V$_3$P$_4$O$_{16}$ in C2/c | r²SCAN+U+rVV10 | convex hull distance ΔE$_{hull}$ 123 meV/atom | density 2.81 g/cm³
B1 scandium phosphide | DFT-r2SCAN | bare intraband plasma frequency ħω_p 2.71 eV | lowest plasmon energy 0.64 eV | transparency window width above the plasmon energy 0.26 eV | solar absorptance of an opaque sample 58 % | visible light transmission (VLT) through a 10 nm film 33 % | average interband ε₂ between 800 and 2500 nm 7.7
InCuNi$_2$ in I4/mmm | DFT-r2SCAN | bare intraband plasma frequency ħω_p 6.06 eV | lowest bare plasma energy over all polarisations 5.18 eV | lowest plasmon energy 12.76 eV | localised surface plasmon Q factor (−ε$_1$/ε$_2$) for 633 nm light 0.43 | solar absorptance of an opaque sample 38 % | visible light transmission (VLT) through a 10 nm film 34 %
SnInPd$_4$Mg$_2$ in R-3m | DFT-r2SCAN | electric field gradient V$_{zz}$ at Mg -0.03 ×10²¹ V/m² | electric field gradient V$_{zz}$ at In 0.88 ×10²¹ V/m² | EFG asymmetry parameter η at the In site 0.00 | absolute value of eQV_zz/h at the indium nucleus 16.4 MHz | highest nuclear quadrupole resonance frequency of indium 2.74 MHz | electric field gradient V$_{zz}$ at Sn -0.94 ×10²¹ V/m²
HfMgB$_4$ in P6/mmm | DFT-r2SCAN | absolute value of eQV_zz/h at the hafnium nucleus 1110 MHz | highest nuclear quadrupole resonance frequency of hafnium 238 MHz | electric field gradient V$_{zz}$ at B 0.80 ×10²¹ V/m² | EFG asymmetry parameter η at the B site 0.00 | absolute value of eQV_zz/h at the boron nucleus 0.784 MHz | highest nuclear quadrupole resonance frequency of boron 0.392 MHz
C4HClN2S2 in P21/c | r²SCAN+rVV10 | absolute value of eQV_zz/h at the chlorine nucleus 71.4 MHz | highest nuclear quadrupole resonance frequency of chlorine 35.8 MHz
C3H3F3LiNO3S in No. 14 | r²SCAN+rVV10 | C$_{46}$ -1.3 GPa
SnSc$_3$ in Pm-3m | DFT-r2SCAN | nearest-neighbour Sc–Sc distance 3.19 Å | NN Sc–Sn separation 3.19 Å
TiGdNaO$_4$ in P4/nmm | DFT-r2SCAN | pressure coefficient of the band gap dE_g/dP 13.0 meV/GPa | calculated derivative of the band gap with respect to ln V -1.63 eV | calculated change in the smallest direct energy gap per unit volumetric strain -3.27 eV | volume dependence of the magnetic moment, ∂ln m/∂ln V 0.01 | bulk modulus −V(∂P/∂V) 126 GPa
MnBi$_3$K$_3$Se$_8$ in R-3m | r²SCAN+rVV10 | average Bader charge of K 0.80 e | average Bader charge of Bi 1.17 e | average Bader charge of Mn 1.21 e | average Bader charge of Se -0.89 e
Cu$_3$Pt$_4$ in C2/m | DFT-r2SCAN | CIELAB lightness L* 86 | CIELAB a* (+ red, − green) 1 | CIELAB b* 4 | chroma in the CIE L*a*b* colour space 4
LuKP$_2$S$_6$ in P-1 | r²SCAN shifted to the HSE06 gap | refractive index at 589 nm in a direction 49° from the a axis 2.22 | refractive index at 589 nm in a direction 43° from the a axis 2.31 | RI at 589 nm (39° from the c axis) 2.46